DFT-r2SCAN gives Ca2LaRhO6 (P21/c) a formation energy from the elements of -2.4 eV per atom.

DFT-r2SCAN gives BaMgIn$_{3}$ (No. 107) a L* value of 82, a CIE a* of 1, a CIE 1976 b* coordinate of -3 and a chroma (C*$_{ab}$) of 3.

DFT-r2SCAN predicts that Fe3Pt12Ga (P4/mmm) has a Ga 4p orbital occupancy per atom of 2.2 and an occupied Ga 4p band center relative to the Fermi level of -5.02 eV.

DFT-r2SCAN predicts that PbScO$_{2}$F (No. 99) has a valence-band hole effective mass within the ab plane of 1.5 mₑ and a hole effective mass along c of 0.84 mₑ.

r2SCAN+U+rVV10 predicts that MnSbF2 (R-3m) has a net spin moment of 1.2 μ_B/atom.

DFT-r2SCAN gives U$_{3}$Ni$_{5}$Al$_{19}$ (No. 63) a DOS at E$_{F}$ with SOC of 0.37 per eV per atom.

r2SCAN+rVV10 gives MnIn$_{2}$SeS$_{3}$ (No. 1) an effective mass of holes at 5° to the c-axis of 0.75 mₑ, a hole effective mass at 13° from the a* axis of 1.8 mₑ and a m$_{h}$* normal to the ac plane of 44 mₑ.

DFT-r2SCAN predicts that Mg$_{2}$Cu$_{2}$Zn (No. 15) has a free-carrier plasma frequency of 6.29 eV, a root mean square (RMS) electron velocity on the Fermi surface of 9.19 ×10⁵ m/s, a product of resistivity and mean free path of 12.3 ×10⁻¹⁶ Ω m², a lowest plasma frequency ω$_{p}$ of 5.57 eV, a ħω_p (max) of 6.81 eV and a resistivity–mean free path product along the best axis of 10.8 ×10⁻¹⁶ Ω m².